Computed values

At the ωB97M-V//r2SCAN+rVV10 level, a neutral P atom on N's site in clean GaN (11-20) (surface cell area 1.14 nm²) (remark: r2SCAN+rVV10 missed its lab check) shows a segregation energy from the fifth atomic layer to the top atomic layer (negative if favourable) of -2.67 eV, an energy change on moving the solute from the fifth to the second atomic layer (negative if favourable) of -0.37 eV, a ΔE_seg from the 5th to the 3rd atomic layer (negative favours segregation) of -0.25 eV and an energy change on moving the substituent from the fifth atomic layer to the fourth (negative if favourable) of -0.05 eV.